Compound; Symmetry; System; Method; ΔH_f [eV atom⁻¹]
Ba2Mg0.25Zn0.75TeO6; Fm-3m; random alloy; DFT-r2SCAN; -2.29